Calculated properties

LaY2F3At6 (Cm) by r²SCAN+D3(BJ) => average distance between La and its 3 nearest neighbours 2.517 Å, average distance between Y and its 3 nearest neighbours 2.370 Å